First-principles data

At the HISS level, a molybdenum interstitial defect in gallium nitride (GaN) (spin-polarized, total moment 2 μB at charge state +4 and 3 μB at charge state +3, not the lowest-energy structure but a metastable one at charge state +4) (remark: an unsure charge correction; such values missed their lab check) shows a vertical photoluminescence energy for electron capture at charge +4 of 2.56 eV and a vertical optical ionization energy, hole to the valence band, initial charge state +4 of 1.50 eV. According to RPBE, regular Ga–O bond near the interface between amorphous InGaZnO4 and amorphous HfO2 on top of it (1.4 Å into the amorphous InGaZnO4 from interface 1, total charge 0, reaction: among the atoms of Ga-O + H2, a step that breaks Ga-H, Ga-H and O-H and forms Ga-H, Ga-H and O-H) (remark: one path at one site in one model; not checked against measurements) has a formation energy of the initial state from the neutral site and gas-phase H2 of 1.65 eV and an energy of the final state with respect to the neutral site plus free H2 of 1.22 eV. According to optB88-vdW//r2SCAN+rVV10, the reaction Hf(NEtMe)4 → HfC12H32N4(H)* (in which the surface's O-H bond parts, with what it took from the surface in brackets; Hf(NEtMe)4 = tetrakis(ethylmethylamido)hafnium) at a full inhibitor layer of aniline (bound by aniline + OH* → C6H6N* + H2O; 4.2 per nm²) on amorphous HfO2 with 6.7 OH per nm² (1.19 nm² cell) (remark: not checked against measurements; a product has no bond to the surface, and might desorb; a surface atom is drawn up, over an unknown barrier; one patch of a glass that a learned potential made) has a reaction energy from the separated reactants to the adsorbed products of 0.45 eV. According to transition-state theory on HSE06-D3(BJ)//r2SCAN+rVV10, the etch step (*O)3Si(CH3) + HF(g) → (*O)2SiF(CH3) + *OH (HF breaking the Si-O back bond) on amorphous SiO2 with 4.1 Si-CH3 per nm² (at the Si that starts bonded to O at 1.61, O at 1.64, O at 1.66 and C at 1.84 Å, whose 1.66 Å bond breaks, 1.45 nm² cell) (remark: r2SCAN+rVV10 missed its lab check on barriers; may include the release of crowding strain; one patch of a glass that a learned potential made; one site of one small amorphous model) has a base-10 logarithm of the reaction rate in s⁻¹ per unoccupied site, starting from the gaseous reactant at 1 Torr and 25 °C of -12.6, a base-10 logarithm of the reaction rate in s⁻¹ per unoccupied site, starting from the gaseous reactant at 1 Torr and 250 °C of -6.1, a base-10 logarithm of the reaction rate in s⁻¹ per unoccupied site, starting from the gaseous reactant at 1 Torr and 600 °C of -2.5, a log10 of the rate constant in s⁻¹ for reaction from the adsorbed state at 25 °C of -9.2, a log10 of the rate constant in s⁻¹ for reaction from the adsorbed state at 250 °C of -0.2 and a log10 of the rate constant in s⁻¹ for reaction from the adsorbed state at 600 °C of 4.6. At the r2SCAN meta-GGA level, an unsupported 1.07-nm-thick nanosheet with (001) faces, made of titanium disilicide (TiSi2) in #70 (axes chosen so that a < b < c, 5-atomic-layer slab, ordered hydrogen overlayer on the upper surface, coverage 5.1 atoms nm⁻², 300 K, current in the [100] direction) (remark: not checked against measurements) shows a G_ball/W of 5.54 G₀/nm, a G_ballistic/A of 0.403 ×10¹⁵ S/m², a bulk-normalized ballistic conductance per area of 0.602 and a bulk-normalized conductivity (CRTA, same τ as bulk) of 0.394. According to optB88-vdW//rev-vdW-DF2, the reaction Ir(MeCp)* → Ir* + (MeCp)* on Ir(111) (remark: the same calculation in rev-vdW-DF2 missed its lab check; DFT didn't follow the whole path) has a transition-state energy relative to the adsorbed reactant of 1.34 eV. At the r2SCAN meta-GGA level, an O atom (bonded to 2 In and 1 Ga; to 3 In and 1 Ga without the defect; 1.78 Å from the defect) at interstitial H (charge -1; as a hydroxyl; nearest metals In at 2.6 Å, In at 2.6 Å, In at 2.7 Å, Ga at 2.8 Å and In at 2.8 Å) in amorphous 2:2:1 indium-gallium-zinc oxide (remark: such values missed their lab check; a learned potential made the glass; it may ionize in a larger cell; metals trap two of the electrons, and in HSE06 such forms are almost never as stable as charge +1) shows a C_Q(¹⁷O) of 4.03 MHz and an electric-field-gradient (EFG) asymmetry η of 0.44. At the HSE06 on r2SCAN geometries level, a Zn atom (bonded to 4 O at 1.99 to 2.11 Å) in a-InGaZnO4 (cooling rate 270 K/ps) (pristine structure from quench run 8) (remark: such values missed their lab check; a learned potential made the glass) shows a ⁶⁷Zn quadrupole coupling constant (C_Q) of 33.7 MHz. According to rev-vdW-DF2, flake-C10 adsorbed on Rh(211) (flake-C10: two fused rings of six bare carbon atoms) (remark: this method missed its lab check) has a reaction energy of formation from gaseous CH4 and gaseous H2 of 16.03 eV. At the ωB97M-V//ωB97X-D3(BJ) level, formation of the RuO(OH)⁻ product ion from gas-phase RuO(OH)2⁻ by OH loss (remark: not checked against measurements; a ground state's spin is unsure) shows a fragmentation energy at 0 K of 3.87 eV. At the rev-vdW-DF2 on r2SCAN+rVV10 geometries level, the reaction Si-O + HF → Si-F + H-O of one molecule with one Si-O bond in amorphous SiO2 (OH/Si = 1/6, modeled as Si36O75H6) (scission of one 1.62 Å bond chosen for its low-energy product, with 4 O around the attacked silicon and 2 Si subtending 138° at the leaving oxygen) (remark: the same calculation in r2SCAN+rVV10 missed its lab check on reaction energies; the glass is a bond-switching model) shows a Δ_rE relative to the infinitely separated molecule and glass, negative if exoergic of -0.81 eV. According to rev-vdW-DF2 on r2SCAN+rVV10 geometries, Al single atom + 2 V_S2 (adjacent columns) in free-standing 1H-WS2 monolayer (remark: not checked against measurements; leaving the opening costs more) has a through-plane migration barrier across the sheet from the landing site of 1.37 eV. At the r2SCAN-D4//ωB97X-D3(BJ) level, the gas-phase ion-pair formation e⁻ + GeHMe → GeMe⁺ + H⁻ + e⁻ (remark: not checked against measurements) shows a thermochemical threshold at 0 K of 9.27 eV. According to transition-state theory on HSE06-D3(BJ)//r2SCAN+rVV10, HfCl4 adsorbed on a full inhibitor layer of benzoic acid (bound by PhCOOH + NH2* → C7H5O2* + NH3; 4.3 per nm²) on amorphous Si3N4 with 4.3×10¹⁴ cm⁻² NH2 and 4.3×10¹⁴ cm⁻² NH (1.16 nm² of surface per supercell) (remark: not checked against measurements; one patch of a glass that a learned potential made; the slab has a lower form; with estimated vibrations) has a decadic logarithm of the molecular desorption rate constant in s⁻¹ at 150 °C of 11.8 and a decadic logarithm of the molecular desorption rate constant in s⁻¹ at 250 °C of 12.7. According to ωB97X-D3(BJ), gaseous TeEtCl (name: chloro(ethyl)tellurium) has a distance from central Te to ligand C of 2.125 Å, an interatomic distance d(Te-Cl) of 2.331 Å and a C–Te–Cl angle of 94 degrees. At the CCSD(T)//ωB97X-D3(BJ) level, the gas-phase dissociative ionization e⁻ + iPr-fmd → (CH3)2CHNCHN + iPr⁺ + 2 e⁻ (parent molecule: the neutral radical of the N,N'-diisopropylformamidinato ligand) (remark: not checked against measurements) shows a thermochemical threshold at 0 K of 10.72 eV. According to r2SCAN+rVV10 on rescaled r2SCAN geometries, interstitial Cl in Ni3Al in Pm-3m (under 1 bar of Cl2, if no compound forms) (remark: not checked against measurements; run without spin, though r2SCAN would give the crystal moments; the small cell strains the interstitial, raising its energy) has a log10 of the chlorine solubility (atoms per host atom) at 100 °C of -59.2, a log10 of the chlorine solubility (atoms per host atom) at 400 °C of -34.8 and a log10 of the chlorine solubility (atoms per host atom) at 800 °C of -23.5. According to r2SCAN meta-GGA, a Ga atom (bonded to 4 O; 2.88 Å from the defect) at an O vacancy holding one H (charge +1; as H on metal; the missing O was bonded to 1 Ga and 3 Zn; nearest metals Zn at 1.7 Å, Zn at 1.9 Å, Zn at 2.2 Å, Ga at 2.9 Å and Zn at 2.9 Å) in amorphous 1:3:6 indium-gallium-zinc oxide (remark: such values missed their lab check; a learned potential made the glass) has a ⁷¹Ga quadrupolar coupling constant C_Q of 37.7 MHz and an electric-field-gradient (EFG) asymmetry η of 0.51. At the r2SCAN+rVV10 level, a free-standing TiO2(001) thin film (rutile, P42/mnm, 10 cation layers) (biaxially strained by -2%, no adsorbates) (remark: not checked against measurements) shows a ⟨M–O⟩ bond length of 2-coordinated O at the lower-vacuum-level termination of 1.85 Å and an average Bader charge Q_B of oxygen with 2 neighbouring cations at the face where the vacuum level is lower of -1.13 e. At the HSE06 hybrid DFT level, a substitutional molybdenum impurity at the gallium site in gallium phosphide (GaP) (charge state -1) (remark: from a small supercell, whose images affect the defect strongly) shows a separation between the molybdenum atom and each of its 4 nearest phosphorus atoms of 2.34 Å and a harmonic molybdenum–phosphorus stretch constant for the 4 closest phosphorus atoms of 10.2 eV/Å². At the ωB97M-V/C-PCM//B3LYP-D4 level, the aqueous reaction HF + H16Si10 (SMILES [SiH2]1[SiH]2[SiH2][SiH]3[SiH2][SiH]1[SiH2][SiH]([SiH2]2)[SiH2]3) → H17FSi10 (SMILES F[SiH]1[SiH2][SiH]2[SiH2][SiH]([SiH3])[SiH2][SiH]([SiH2]1)[SiH2]2) (undissociated molecules at 1 mol/L in pure water, no explicit solvent) (remark: checked against only a few measurements) shows a ΔG of reaction (25 °C) of -55.8 kJ mol⁻¹. At the DFT (PBEsol) level, diffusion of the interstitial H in bulk diamond-cubic Si (q = +1) (remark: not checked against measurements; no finite-size charge correction) shows a migration energy barrier of 0.31 eV. According to DFT-LDA, Mg-substituted polar orthorhombic HfO2 with Mg on 3.12% of cation sites and 1.56% of the O sites vacant to compensate it ((001) thin film, -3% epitaxial strain, one Hf31MgO63 SQS supercell, lowest unconstrained path found for ferroelectric switching of 32 f.u.) (remark: not checked against measurements; the path passes a structure below both polar states) has an energy barrier for polarization reversal of 28.8 meV per formula unit. According to HSE06-D3(BJ)//r2SCAN+rVV10, a neutral Sn atom on Si's site in H/Si(001)-(2×1) surface subjected to +1.5% in-plane biaxial strain (simulation box cross-sectional area: 2.44 nm2) (remark: r2SCAN+rVV10 missed its lab check) has a segregation energy from the ninth atomic layer to the top atomic layer (negative if favourable) of -0.06 eV, a segregation energy from the ninth atomic layer to the second atomic layer (negative if favourable) of -0.16 eV, a segregation energy from the ninth atomic layer to the third atomic layer (between the dimer rows) (negative if favourable) of -0.31 eV, a segregation energy from the ninth atomic layer to the third atomic layer (under a dimer row) (negative if favourable) of 0.15 eV, a segregation energy from the ninth atomic layer to the fourth atomic layer (between the dimer rows) (negative if favourable) of -0.21 eV and a segregation energy from the ninth atomic layer to the fourth atomic layer (under a dimer row) (negative if favourable) of 0.17 eV. According to r2SCAN-D4//ωB97X-D3(BJ), the gas-phase dissociation Nb(NtBu)F2 → Nb(NtBu)F + F (remark: not checked against measurements) has a 0 K bond dissociation energy of 6.44 eV. At the rev-vdW-DF2 level, the reaction RuF* → Ru* + F* on Ru(0001) precovered with 7.9 SiF per nm² (slab area 1.02 × 10⁻¹⁴ cm² per cell) (remark: this method missed its lab check on clean surfaces' barriers; the layer rearranges into a lower form than its reference; the layer has a lower arrangement that the search missed; the barrier may be too high, as the path starts above the reactants' lowest state; counts from the reactant's rearranged layer; the top may be too high, as its layer is in a higher form than the reactant's; the search may have missed a lower arrangement of the layer; a lower path, on which other bonds change too, may exist) shows a transition-state energy relative to the adsorbed reactant of 1.85 eV. At the rev-vdW-DF2 level, the reaction Co(Me-amd)2(g) + 2 SiH4(g) → CoSi2(s) + 2 CH3NC(CH3)NCH2(g) + 5 H2(g) (Me-amd: N,N'-dimethylacetamidinate) (remark: this method missed its lab check, putting depositions too far uphill) shows a reaction energy without zero-point or thermal corrections of -0.16 eV, a ΔG_rxn (200 °C, each gas at 1 bar) of -2.73 eV, a ΔG_rxn (300 °C, each gas at 1 bar) of -3.18 eV and a ΔG_rxn (400 °C, each gas at 1 bar) of -3.64 eV. At the CCSD(T)//ωB97X-D3(BJ) level, the gas-phase dissociative ionization e⁻ + AlEt3 → AlEt2⁺ + C2H5 + 2 e⁻ (remark: not checked against measurements) shows a thermochemical threshold at 0 K of 9.36 eV. According to DFT-LDA, Y-doped m-HfO2 (P21/c), 6.25 cat% Y, with 1.56% compensating O vacancies (on a (111) polar-phase template at +1% epitaxial strain, in its own energetically favored orientation, one Hf30Y2O63 quasirandom configuration) (remark: not checked against measurements) has a mean static dielectric constant at fixed strain of 18.2, a static relative permittivity perpendicular to the film plane, strain held fixed, long axis inclined about 55° and twofold axis about 55° to the normal, the normal within the obtuse monoclinic angle of 19.1, a mean electronic dielectric constant of 5.10, a lowest principal static κ at fixed strain of 16.0, an intermediate principal static dielectric constant at constant strain of 18.8 and a highest principal static relative permittivity at constant strain of 19.8. At the rev-vdW-DF2//r2SCAN+rVV10 level, hexamethyldisilazane adsorbed on bare tungsten(110) (1.13 nm² of surface per supercell) (remark: this method missed its lab check on desorption) shows an adsorption energy for molecular (undissociated) adsorption, negative if favourable of -0.74 eV. At the CCSD(T)//ωB97X-D3(BJ) level, the gas-phase dissociative electron attachment e⁻ + ScCl2(NHMe) → ScCl2⁻ + NHMe (remark: not checked against measurements; spin-contaminated) shows a thermochemical threshold at 0 K of 2.73 eV. At the HSE06 hybrid DFT level, V_N near the SiO2/GaN(1-100) interface (distance from interface 2 into GaN = 6.2 Å, 4 bonds to Ga) (remark: one site in one model; this method missed its lab check) shows a (+1/0) charge transition level above the a-SiO2 VBM of 4.29 eV, a thermodynamic transition level (+1/0), energy below the conduction band minimum of amorphous SiO2 of 3.18 eV, a 0/-1 trap level above the GaN valence band edge of 3.15 eV, a trap level (0/-1) below E_C of GaN of 0.06 eV, a (0/-1) charge transition level above the a-SiO2 VBM of 4.42 eV and a thermodynamic transition level (0/-1), energy below the conduction band minimum of amorphous SiO2 of 3.05 eV.